According to evGW0@r²SCAN, a neutral Sn self-interstitial in Mg₃Ga₂SnO₈ [Cm] (28-atom supercell) has a computed maximum gap around the Fermi energy of 2.215 eV and a computed ε(lowest unoccupied) − ε(highest occupied) of 2.215 eV.
At the r²SCAN+D3(BJ)-ATM level, an Al atom occupying a Si lattice site in Ag₂In₂SiS₆ [Cc] (1-in-4 replacement) shows a computed maximum gap around the Fermi energy of 1.368 eV and a computed ε(lowest unoccupied) − ε(highest occupied) of 0.000 eV. When undoped Ag2In2SiS6 (Cc) is measured, the optical gap is 2.06 eV (single crystal, 200 K).
According to r2SCAN, a neutral Zn self-interstitial in Cd₄Zn₄Se₇Te [Pmm2] (32-atom supercell) has a computed maximum gap around the Fermi energy of 0.697 eV and a computed ε(lowest unoccupied) − ε(highest occupied) of 0.128 eV.
According to SOGGA, Zr₆N₇Br [P1] (closely spaced dopants) has a computed maximum gap around the Fermi energy of 0.536 eV and a computed ε(lowest unoccupied) − ε(highest occupied) of 0.000 eV.
At the HSE06 level, a neutral Si-on-Se antisite in a sheet of Si2Se (24-atom cell) shows a computed maximum gap around the Fermi energy of 0.912 eV and a computed ε(lowest unoccupied) − ε(highest occupied) of 0.912 eV.
According to HSE06, a P atom occupying an O lattice site (4-fold site) in 6H-Ba₄Ta₂O₉ [P6₃/m] (1-in-18 replacement) has a computed maximum gap around the Fermi energy of 2.018 eV, a computed ε(lowest unoccupied) − ε(highest occupied) of 1.420 eV and a net spin magnetisation per cell of 1 μB.
At the PBEsol level, Se substituting for Cl (18-fold site) in Ba7F12Cl2 [P-6] (1 in 4) shows a computed maximum gap around the Fermi energy of 4.490 eV and a computed ε(lowest unoccupied) − ε(highest occupied) of 0.000 eV.
According to HSE06, a Po atom occupying a S lattice site in Cd₄SSeTe₂ [I4̄2m] (1-in-4 replacement) has a computed maximum gap around the Fermi energy of 1.220 eV and a computed ε(lowest unoccupied) − ε(highest occupied) of 1.220 eV.
According to DD-r²SCANH, a Se atom occupying an O lattice site in SrBi₂O₆ [P3̄1m] (1-in-18 replacement) has a computed maximum gap around the Fermi energy of 2.298 eV and a computed ε(lowest unoccupied) − ε(highest occupied) of 2.298 eV. As measured, undoped SrBi2O6 (P-31m) has an optical gap of 2.0 eV (diffuse reflectance).
According to HSE06, a Mn atom occupying a Nb lattice site in monoclinic aluminum niobate (1-in-6 replacement) has a computed maximum gap around the Fermi energy of 2.855 eV, a computed ε(lowest unoccupied) − ε(highest occupied) of 2.855 eV, a net spin magnetisation per cell of 2 μB and a largest on-site spin moment of 2.635 μB.
At the evGW0@r²SCAN level, a P atom occupying an As lattice site (site 2 of 5) in BeAs₂ [C2/c] (1-in-16 replacement) shows a computed maximum gap around the Fermi energy of 1.073 eV and a computed ε(lowest unoccupied) − ε(highest occupied) of 1.073 eV.
At the SOGGA level, a neutral F monovacancy in CsClF₂ [Pnnm] (32-atom supercell) shows a computed maximum gap around the Fermi energy of 2.274 eV and a computed ε(lowest unoccupied) − ε(highest occupied) of 1.269 eV.
According to WC, Ga₂AlAs₂Sb [Pm] has a computed maximum gap around the Fermi energy of 0.293 eV and a computed ε(lowest unoccupied) − ε(highest occupied) of 0.293 eV.
At the HSE06 level, Sb substituting for Mg (site 1 of 3) in Mg3MoO6 [R3] (1 in 21) shows a computed maximum gap around the Fermi energy of 2.017 eV, a computed ε(lowest unoccupied) − ε(highest occupied) of 1.728 eV, a net spin magnetisation per cell of 3 μB and a largest on-site spin moment of 0.809 μB.
According to HSEsol, Er substituting for Mg in MgCN2 [R-3m] (1 in 16) (remark: doubtful) has a computed maximum gap around the Fermi energy of 1.231 eV.
At the HSE06 level, MnAlF5 [Cmcm] shows a computed maximum gap around the Fermi energy of 5.794 eV, a computed ε(lowest unoccupied) − ε(highest occupied) of 5.794 eV and a largest on-site spin moment of 4.405 μB. Experimentally, MnAlF5 (phase not stated) has an ordered moment of 4.05 μB (for Mn, 1.2 K).
According to HSE06, a neutral S monovacancy in BaVS₂O₈ [R3̄] (36-atom supercell) has a computed maximum gap around the Fermi energy of 3.275 eV, a computed ε(lowest unoccupied) − ε(highest occupied) of 3.275 eV, a net spin magnetisation per cell of 3 μB and a largest on-site spin moment of 0.793 μB.
According to HSE06, a Ge atom occupying a Bi lattice site in BaBi₂Al₂O₇ [R32] (1-in-8 replacement) has a computed maximum gap around the Fermi energy of 2.321 eV, a computed ε(lowest unoccupied) − ε(highest occupied) of 2.321 eV, a net spin magnetisation per cell of 1 μB and a largest on-site spin moment of 0.123 μB.
At the r²SCAN+D3(BJ) level, Br substituting for Se (site 4 of 5) in Hf2Zr2S3Se5 [P1] (1 in 10) shows a computed maximum gap around the Fermi energy of 0.714 eV and a computed ε(lowest unoccupied) − ε(highest occupied) of 0.000 eV.
At the HSE06 level, a Mg atom occupying a Zn lattice site in CdHgZn₂Te₄ [Pmm2] (1-in-8 replacement) shows a computed maximum gap around the Fermi energy of 1.356 eV and a computed ε(lowest unoccupied) − ε(highest occupied) of 1.356 eV.
According to HSE06+D3(BJ), an I atom occupying a Se lattice site (site 1 of 3) in Ge₂SSe₃ [Cm] (1-in-18 replacement) has a computed maximum gap around the Fermi energy of 1.534 eV and a computed ε(lowest unoccupied) − ε(highest occupied) of 0.000 eV.
At the r2SCAN level, neutral interstitial H in Cd₇HgSe₇Te [Cm] (32-atom supercell) shows a computed maximum gap around the Fermi energy of 0.480 eV and a computed ε(lowest unoccupied) − ε(highest occupied) of 0.000 eV.
At the HISS level, a neutral vanadium-on-Ta antisite in VTaO₄ [P2/c] (24-atom supercell) (remark: doubtful) shows a computed maximum gap around the Fermi energy of 2.353 eV.
According to HSEsol, YSeF [Pnma] has a computed maximum gap around the Fermi energy of 3.302 eV and a computed ε(lowest unoccupied) − ε(highest occupied) of 3.302 eV.